Computed values

Task: estimate the GGA-PBE result for C15 Pt2Y.
Answer: bulk modulus B_0 169 GPa

Q: What does GGA-PBE give for HfO2 [Pca21]?
A: The bulk modulus B_0 is 204 GPa.
In experiments on HfO2 (PbCl2 type, Pnma), the bulk modulus is 340 GPa.

Task: estimate the GGA-PBE result for Sc2PBr3 [P4/mmm].
Answer: bulk modulus B_0 54 GPa

Q: What does DFT-LDA give for OsSe2 [Pnnm]?
A: The bulk modulus B_0 is 171 GPa.